Calculated properties

| formula | symmetry | functional | average volume per atom [Å³ per atom] |
|---|---|---|---|
| C14H4I6N4 | P-1 | optPBE-vdW | 19 |
| barium zirconium nitride BaZrN2 | P4/nmm | PET-OMAD-S (machine-learned potential) | 18 |